Computed values

When a Ga atom (bonded to 5 O; 3.75 Å from the defect) at an O vacancy (charge +2; the missing O was bonded to 3 In; nearest metals In at 1.9 Å, In at 2.3 Å, In at 2.3 Å, Ga at 3.0 Å and Ga at 3.5 Å) in a-InGaZnO4 (cooling rate 3 K/ps) is calculated with r2SCAN meta-GGA (remark: not checked against measurements; a learned potential made the glass; without the cell's charged background, about 0.2 eV higher per unit of positive charge; with the core hole its sign may differ), the initial-state Ga 1s core-level binding energy shift relative to the Ga average in the defect-free film is 0.23 eV and the initial-state chemical shift of the Ga 1s XPS binding energy from the same atom's defect-free value is 0.17 eV.
We ran transition-state theory on HSE06-D3(BJ)//r2SCAN+rVV10 on the reaction O-H* + LaCp3 → O-La(C5H5)2* + CpH (LaCp3 = tris(cyclopentadienyl)lanthanum) on amorphous SiO2 with 4.1×10¹⁴ OH/cm² (1.45 nm² supercell, gas pressure 10 Pa) (remark: not checked against measurements; one patch of a glass that a learned potential made; the slab has a lower form) and found that its E_A (Arrhenius) for volatile product desorption at 250 °C is 0.51 eV and its log10 of the desorption rate constant of the gaseous product in s⁻¹ at 250 °C is 11.8.
We ran r2SCAN meta-GGA on a Zn atom (bonded to 3 O; to 4 O without the defect; 2.00 Å from the defect) at an O vacancy (charge 0; the missing O was bonded to 2 In and 3 Zn; nearest metals Zn at 2.0 Å, In at 2.0 Å, Zn at 2.1 Å, In at 2.2 Å and Zn at 2.5 Å) in amorphous ternary oxide containing indium and zinc in a mole ratio of 1 to 2 (remark: such values missed their lab check; a learned potential made the glass; it may ionize in a larger cell) and found that its ⁶⁷Zn quadrupolar coupling constant C_Q is 17.9 MHz and its asymmetry parameter of the nuclear quadrupole interaction is 0.42.
When a free-standing [2-1-10] NW (diameter 0.83 nm) of hexagonal MoP (molybdenum phosphide) in P-6m2 (periodic Mo6P6 cell of 12 atoms, current parallel to the wire, at 300 K) is calculated with RPBE on rescaled r2SCAN geometries (remark: not checked against measurements; functionals differ widely on its moments), the ballistic-limit conductance (chemical potential shift Δμ = -0.2 eV) is 4.69 G₀, the ballistic-limit conductance (chemical potential shift Δμ = -0.1 eV) is 4.47 G₀, the ballistic-limit conductance (chemical potential shift Δμ = +0.1 eV) is 3.88 G₀ and the ballistic-limit conductance (chemical potential shift Δμ = +0.2 eV) is 4.36 G₀.